First-principles data

Calculations on lanthanum silver oxide (La$_4$AgO$_7$) (C2/m, monoclinic) with r2SCAN+rVV10 yield a net spin moment of 0.00 Bohr magnetons per atom.
Calculations on BaBePO$_4$F (Cc, monoclinic) with DFT (r2SCAN) yield a net spin moment of 0.00 Bohr magnetons per atom.
With r2SCAN+rVV10, we obtain for Ca6Tl5 (Immm) (remark: the magnetic order is undecided) a net spin moment of 0.07 Bohr magnetons per atom.
With DFT (r2SCAN), we obtain for Ni$_6$Zn$_5$Al intermetallic (P2/m, monoclinic) a net spin moment of 0.00 Bohr magnetons per atom.
With DFT (r2SCAN), we obtain for Ho2Hf2O7 (Fd-3m) (remark: 4f moments left out) a net spin moment of 0.00 Bohr magnetons per atom.
With DFT (r2SCAN), we obtain for strontium tantalum oxide (SrTa$_2$O$_6$) (Imma, orthorhombic) a net spin moment of 0.00 Bohr magnetons per atom.
With r2SCAN+rVV10, we obtain for 2H-LaBr$_2$ (P6$_3$/mmc, hexagonal) (remark: the magnetic order is undecided) a net spin moment of 0.00 Bohr magnetons per atom.
With vdW-DF-cx, we obtain for indium tin chloride (InSnCl$_3$) (R$\bar{3}$, rhombohedral) a net spin moment of 0.00 Bohr magnetons per atom.
Calculations on SbSiTe3 (R-3) with vdW-DF-cx yield a net spin moment of 0.00 Bohr magnetons per atom.
Calculations on CaTa$_2$Ru$_3$ intermetallic (P4/mmm, tetragonal) with DFT (r2SCAN) yield a net spin moment of 0.00 Bohr magnetons per atom.
Calculations on Zr4CN3 (R-3m) with OFR2 yield a net spin moment of 0.00 Bohr magnetons per atom.
Calculations on Ca2MnF6 (P42/mnm) with r2SCAN+U (remark: the magnetic order is undecided) yield a net spin moment of 0.56 Bohr magnetons per atom.
Calculations on Co$_7$HgSr$_{16}$Te$_8$O$_{48}$ (P$\bar{1}$, triclinic) with r2SCAN+U (remark: the magnetic order is undecided) yield a net spin moment of 0.04 Bohr magnetons per atom.
With DFT (r2SCAN), we obtain for yttrium manganese boride (YMnB) (Cmcm, orthorhombic) a net spin moment of 0.00 Bohr magnetons per atom.
With DFT (r2SCAN), we obtain for magnesium beryllium oxide (MgBeO$_2$) (I$\bar{4}$2d, tetragonal) a net spin moment of 0.00 Bohr magnetons per atom.
Calculations on CuNa$_4$TeO$_6$ (C2/c, monoclinic) with DFT (r2SCAN) (remark: the magnetic order is undecided) yield a net spin moment of 0.08 Bohr magnetons per atom.
With r2SCAN+U+rVV10, we obtain for Si2Te (P-1) a net spin moment of 0.00 Bohr magnetons per atom.
Calculations on AlBe$_2$O$_2$N (Cmc2$_1$, orthorhombic) with hybrid DFT (HSE06) yield a net spin moment of 0.00 Bohr magnetons per atom.
With DFT (r2SCAN), we obtain for BeGeN2 (Pmc21) a net spin moment of 0.00 Bohr magnetons per atom.
Calculations on ordered ScSe$_{0.8}$S$_{0.2}$ (I4/m, tetragonal) with r2SCAN+rVV10 yield a net spin moment of 0.00 Bohr magnetons per atom.
Calculations on lanthanum iron oxide (La$_2$FeO$_5$) (P2$_1$/c, monoclinic) with hybrid DFT (HSE06) yield a net spin moment of 0.00 Bohr magnetons per atom.
Calculations on In$_2$CuAsS$_2$ (I$\bar{4}$m2, tetragonal) with r2SCAN+rVV10 yield a net spin moment of 0.00 Bohr magnetons per atom.
With DFT (r2SCAN), we obtain for LiNi$_3$Ga$_4$ intermetallic (Im$\bar{3}$m, cubic) a net spin moment of 0.00 Bohr magnetons per atom.
With DFT (r2SCAN), we obtain for titanium nickel silicide (Ti$_4$NiSi) (P4/mcc, tetragonal) a net spin moment of 0.00 Bohr magnetons per atom.